When migration of the O interstitial in cubic CoSi [P213, no. 198] is calculated with PBEsol on rescaled r2SCAN geometries (remark: not checked against measurements), the classical energy barrier to three-dimensional migration (no ZPE) is 0.94 eV and the Em for 3D diffusion (incl. r2SCAN ZPE) is 0.91 eV.
We ran PBEsol (partly with r2SCAN force constants) + T-matrix and Boltzmann transport on B on Ga's site in zinc-blende GaSb [F-43m] (neutral, 1e20 defects/cm³) (remark: the same calculation in r2SCAN missed its lab check; the host's gap nearly or wholly closes in this functional) and found that its loss of lattice thermal conductivity (LTC) at 300 K is 30 % and its additional thermal resistivity at 300 K is 14 m K/kW.
We ran optB88-vdW//rev-vdW-DF2 on *CH2OH → *HCHO + *H on t-MoSi2(112) (tetragonal phase, Si-terminated) (remark: not checked against measurements) and found that its ΔE_rxn (species adsorbed separately) is -0.69 eV.
When gaseous MoOF is calculated with PBE0-D3(BJ), the molecular dipole is 1.38 D, the highest occupied molecular orbital (HOMO) level is -6.40 eV, the computed energy gap between the HOMO and LUMO is 3.68 eV, the zero-point energy (ZPE) is 11.2 kJ/mol and the standard entropy S° at 298 K is 289 J/(mol K).